Calculated properties

At the r2SCAN with semicore states level, an O atom (bonded to 2 In and 1 Zn at 1.86 to 2.06 Å) in low-density non-crystalline InGaZnO₄ (mass density 5.24 g/cm³) (defect-free, quenched sample 1) (remark: such values missed their lab check; a learned potential made the glass) shows an electric quadrupole coupling constant C_Q of the O-17 nucleus of 3.04 MHz.